Calculated properties

trigonal VPBr (P3m1, no. 156), 2D sheet, number of layers: 1 by PBE+D3(BJ) -> cleavage energy 0.6 J/m2
monoclinic BiSb3Te6 (Cm, no. 8), 2D sheet, thickness of 2 layers by PET-OMAD-S+D3(BJ) (machine-learned potential) -> cleavage energy 0.8 J/m2
monoclinic ordered ScSbS1.5Te1.5 (Cm, no. 8), 2D sheet, thickness of 2 layers by PET-OMat-S+D3(BJ) (machine-learned potential) -> cleavage energy 0.4 J/m2
monoclinic PtSnS4 (P2/m, no. 10), 2D sheet, thickness of 2 layers by PBE+D3(BJ) -> cleavage energy 0.4 J/m2
monoclinic WNbS4 (Cm, no. 8), 2D sheet, thickness of 2 layers by PBE+D3(BJ) -> cleavage energy 0.6 J/m2
1T-SnSSe, 2D sheet, thickness of 2 layers by PET-MAD-S 1.6+D3(BJ) (machine-learned potential) -> cleavage energy 0.3 J/m2
orthorhombic boron monophosphide (BP) (Fmm2, no. 42), 2D sheet, thickness of 2 layers by LDA -> cleavage energy 0.1 J/m2
rhombohedral CdPbTe2 (R3m, no. 160), 2D sheet, number of layers: 1 by PBE+D3(BJ) -> cleavage energy 0.3 J/m2
trigonal WSSe (P-3m1, no. 164), 2D sheet, thickness of 4 layers by PBE+D3(BJ) -> cleavage energy 0.6 J/m2
α-germanium(II) selenide, 2D sheet, thickness of 2 layers by rev-vdW-DF2 -> cleavage energy 0.5 J/m2
orthorhombic ordered W0.5Mo0.5S2 (Pmmn, no. 59), 2D sheet, number of layers: 1 by PBE+D3(BJ) -> cleavage energy 0.5 J/m2
CdI2-type iron dichloride, 2D sheet, thickness of 3 layers by rev-vdW-DF2 -> cleavage energy 0.2 J/m2
rhombohedral SnZnS2 (R3m, no. 160), 2D sheet, thickness of 2 layers by rev-vdW-DF2 -> cleavage energy 0.3 J/m2
AgP2BiSe6 (R-3), sheet, 2 layers by PET-OMat-S+D3(BJ) (machine-learned potential) -> cleavage energy 0.4 J/m2
trigonal TiSeTe (P3m1, no. 156), 2D sheet, thickness of 3 layers by rev-vdW-DF2 -> cleavage energy 0.4 J/m2
tetragonal Sn3ZnO4 (I4mm, no. 107), 2D sheet, thickness of 2 layers by PET-OMat-S+D3(BJ) (machine-learned potential) -> cleavage energy 0.4 J/m2